DFT results

HSE06 on r²SCAN geometries gives an In atom (bonded to 6 O; 3.62 Å from the defect) at interstitial H (charge +1; as a hydroxyl; nearest metals In at 2.5 Å, In at 2.7 Å, In at 2.9 Å, In at 3.0 Å and In at 3.1 Å) in a-In-Ga-O (cation ratio In:Ga = 3:1) (remark: such values missed their lab check, which had only other elements; a learned potential made the glass) a quadrupole coupling C_Q of ¹¹⁵In of 165 MHz.
r²SCAN+rVV10 predicts that a surface Al atom (bonded to 3 N; 2.0 Å below the adsorbate-free surface's top heavy atom) beside intact adsorbed acetylacetone (enol) on (0001) surface of AlN with three fluorine atoms for every four outermost aluminum atoms (coverage 1.00 × 10¹⁴ cm⁻²) (remark: the slab has an unscreened polarization field; a bond of the surface opens) has a shortest bond length Al-N of 1.82 Å and a longest bond length Al-N of 1.83 Å.
r²SCAN+rVV10 gives a C atom (bonded to 3 H and N; one of 6 alike) of intact adsorbed Al(NMe2)3 on adsorbate-free Rh(111) (coverage 1.01 × 10¹⁴ cm⁻²) a shortest bond length C-H of 1.09 Å, a longest bond length C-H of 1.10 Å, a bond length C-N of 1.47 Å and a height above the adsorbate-free surface's top heavy atom of 2.9 Å.
r²SCAN+rVV10 predicts that the reaction Al-O + HCl → Al-Cl + H-O of one molecule with one Al-O bond in non-crystalline HfAl2O5 (at one 1.8 Å bond picked for a low transition state and for a low product, with the attacked Al bonded to 4 O, and the leaving O to 3 Al at angles of 120° and 131° to the bond, in the product) (remark: a learned potential made the glass; other bonds change too; the molecule falls apart with no barrier) has a distance from the attacked Al to the leaving O of 3.38 Å, a distance from the attacked Al to the molecule's Cl of 2.34 Å, a distance from the molecule's Cl to the transferred H of 3.57 Å and a distance from the leaving O to the transferred H of 0.98 Å.
r²SCAN predicts that Si (Fd-3m) doped with 1.56 at.% substitutional Zn (7.7×10²⁰ cm⁻³) (without spin-orbit coupling, periodic arrangement of neutral dopant atoms, undoped bulk r2SCAN cell dimensions) (remark: the same calculation in HSE06 missed its lab check) has a calculated change in the band gap (undoped host with as many holes in jellium) of 0.032 eV, an optical effective mass (undoped host with as many holes in jellium) of 0.395 m_e and a unscreened plasma energy (undoped host with as many holes in jellium) of 2.32 eV.
DD-PBE0 on HSE06 geometries gives the Y_Ge–Y_Ge center in alpha-quartz germanium(IV) oxide in P3_121, trigonal (charge -1, spin 1/2, about C1 symmetry, nucleus: O with 2 Ge at 1.77 to 1.93 Å and 1 Y at 2.37 Å, part of the defect, 2.42 Å from the atom with the most spin) (remark: this charge is never the stable one; the sign means little, as η is near 1) a quadrupole coupling eQVzz/h of ¹⁷O of -5.90 MHz.
r²SCAN+rVV10//rev-vdW-DF2 gives *CH3F → *CH3 + *F on NiAl(100) (Al-terminated) (remark: the same calculation in rev-vdW-DF2 missed its lab check; a structure isn't fully relaxed; the program warned about an electronic state) an activation barrier from the adsorbed reactant of 0.26 eV and an energy of the transition state relative to the gas-phase reactant of -0.26 eV.
LC-ωPBE-D3(BJ)/SMD//B3LYP-D4 with no outer waters and a literature proton hydration energy gives the ionization equilibrium [TaO(C6H4O2)(OH)2(H2O)]⁻ ⇌ H⁺ + [TaO(C6H4O2)(OH)3]²⁻ in water (ligand, in any protonation state: catecholate) (remark: the same calculation in ωB97M-V/SMD missed its lab check; the method's mean absolute error on like measurements is 4.1 log units) a pKa at 25 °C of 12.8.
HSE06 predicts that interstitial H near the interface of amorphous La2O3 on amorphous SiO2 (1.6 Å into the amorphous La2O3 from interface 2, bonded to 1 La + 1 O at charge +1, bonded to 4 La at charge -1) (remark: one site in one model; its depth differs with its charge) has a net spin moment (charge state -1) of 0.00 μB, a length of the H atom's shortest bond, to La (charge state -1) of 2.241 Å and an intrinsic atomic orbital (IAO) charge of the H atom (charge state -1) of -0.19 e.
r²SCAN+rVV10 predicts that a parallel bilayer of boron phosphide midway between Ab Bc and Ab Ca stacking (atomic planes listed from the bottom, A/B/C for anions and a/b/c for cations) (remark: not checked against measurements) has an energy relative to Ab Bc stacking of 8.21 meV per unit cell and an interlayer spacing between the facing atomic planes of 3.804 Å.
r²SCAN predicts that an O atom (bonded to 1 Ga and 3 Zn; 3.69 Å from the defect) at interstitial H (charge -1; as a hydroxyl; nearest metals Ga at 2.2 Å, Ga at 2.5 Å, Zn at 2.6 Å, Zn at 2.6 Å and Zn at 2.9 Å) in amorphous Ga-Zn oxide (Ga:Zn = 1:5) (remark: not checked against measurements; a learned potential made the glass; it may ionize in a larger cell; metals trap two of the electrons, and in HSE06 such forms are almost never as stable as charge +1; without the cell's charged background, about 0.2 eV higher per unit of positive charge; with the core hole its sign may differ) has an initial-state O 1s binding-energy shift (relative to its element's mean in the defect-free film) of 0.42 eV and an initial-state O 1s binding-energy shift (relative to the same atom without the defect) of 0.08 eV.
HSE06 (partly with r²SCAN force constants) + T-matrix and Boltzmann transport predicts that the point defect Sb_Zr in monoclinic zirconium(IV) oxide (charge state +1, free-carrier scattering neglected, defect concentration 1 × 10²⁰ cm⁻³, directionally averaged) (remark: the same calculation in r2SCAN missed its lab check on dopants that give free carriers; the defect's scattering is probably a little low; the host's anharmonic force constants fit less well than usual) has a reduction of the lattice thermal conductivity at 300 K of 12 % and an added thermal resistivity at 300 K of 13 m K/kW.